DFT results

## V_N near the SiO₂/Si₃N₄ interface, d = 3.6 Å from interface 2 into a-Si₃N₄, local coordination 3 × Si
HISS results
remark: one site in one model; not converged with the cell's size; the same calculation in HSE06 missed its lab check
Et − Ev (+1/0), a-Si₃N₄: 1.95 eV